r2SCAN gives the (0 1 0) surface of monoclinic Al<sub>2</sub>GaPSb<sub>2</sub> (Cm, #8) (6.3 Å thick layer) a surface energy of 0.7 J/m2.
HSE06 gives the (1 0 0) surface of tetragonal Pt<sub>2</sub>La<sub>2</sub>Ca (P4/mbm, #127) (4.0 Å thick layer) (remark: doubtful: it includes the strain energy of another functional's geometry) a surface energy of 0.9 J/m2.
r2SCAN+SOC predicts that the (1 1 0) surface of tetragonal Pt<sub>4</sub>Sc<sub>5</sub>Mg (P4/mmm, #123) (9.4 Å thick layer) (remark: doubtful: it includes the strain energy of another functional's geometry) has a surface energy of 1.2 J/m2.
PET-OMat-S (machine-learned potential) gives the (100) surface of TiSiNbGe3 (C2) (8.6 Å film) a surface energy of 1.4 J/m2.